Measurements on InS (Pnnm) at ambient pressure find a density of 5.18 g/cm³. PBE+D3(BJ) gives InS [P-6m2] (P = 1.5 GPa) a density ρ of 4.904 g/cc, an average distance from each atom to its closest neighbor of 2.514 Å and a shortest distance between indium and a neighbouring atom of 2.513 Å.